| compound | space group | case | method | remark | zero-field splitting D (spin-spin part only) [MHz] | size of the zero-field splitting E (spin-spin part only) [MHz] |
|---|---|---|---|---|---|---|
| 4H-SiC | P63mc | Mg on Si's site next to a vacancy of Si, 4H polytype, charge +1, spin 3/2, on the quasi-cubic site of Si and the quasi-cubic site of Si, about C1 symmetry | PBEsol on HSE06 geometries | such values missed their lab check; a state with opposed spins is lower; the ground state is unsure; not corrected for spin contamination; values under 150 MHz may be the supercell's | -811 | 45 |
| diamond cubic elemental silicon | #227 | V(Si)–Sn(Si) pair, q = 0, S = 1, approximate D3d symmetry | HSE06 | such values missed their lab check; the ground state is unsure; not corrected for spin contamination | 272 | 0.00 |
| diamond (carbon) | - | V(C) center, charge state -2, S = 1, approximately C_3v symmetry | HSE06 | such values missed their lab check; not corrected for spin contamination | 3396 | 0.00 |
| beta-gallia | - | Nᵢ center, defect charge +1, total spin 1, approximate point group Cs | PBEsol on HSE06 geometries | such values missed their lab check; not corrected for spin contamination; values under 150 MHz may be the supercell's | 25353 | 54 |
| alpha-quartz silicon dioxide | #154 | C(O)–B(Si) pair, q = -1, S = 1, approximate C1 symmetry | HSE06 | such values missed their lab check; not corrected for spin contamination | 23365 | 159 |
| α-aluminium oxide | - | N(O)–N(O) pair, q = +2, S = 1, approximate C1 symmetry | PBEsol on HSE06 geometries | such values missed their lab check; not corrected for spin contamination; values under 150 MHz may be the supercell's | 16848 | 146 |
| MgO | Fm-3m | C on O's site, charge +2, spin 1, about C2v symmetry | r2SCAN on HSE06 geometries | such values missed their lab check; this charge is never the stable one; not corrected for spin contamination; values under 150 MHz may be the supercell's | 23380 | 43 |
| wurtzite AlN | P63mc | N on Al's site, charge -2, spin 1, about Cs symmetry | DD-PBE0 on HSE06 geometries | such values missed their lab check; not corrected for spin contamination; values under 150 MHz may be the supercell's | 36042 | 43 |